{"compound": "BaMg₃TiN₄", "space_group": "Cm, No. 8", "method": "r2SCAN meta-GGA", "remark": "signs depend on the cell's orientation", "lattice-mediated part of the Pockels coefficient r42 [pm/V]": -2.49, "lattice-mediated part of the Pockels coefficient r23 [pm/V]": -2.26, "lattice-mediated part of the Pockels coefficient r31 [pm/V]": -2.09, "lattice-mediated part of the Pockels coefficient r53 [pm/V]": -1.16, "lattice-mediated part of the Pockels coefficient r33 [pm/V]": -0.80, "lattice-mediated part of the Pockels coefficient r62 [pm/V]": 1.07}
{"compound": "monoclinic zirconia", "system": "absolute temperature 300 K", "method": "r2SCAN meta-GGA", "lattice contribution to the thermal conductivity along a within one grain of size 100 nm [W/m·K]": 7.1, "phonon thermal conductivity in the b direction inside one 100 nm grain [W/m·K]": 8.5, "c-axis lattice thermal conductivity of a single 100 nm grain [W/m·K]": 6.8}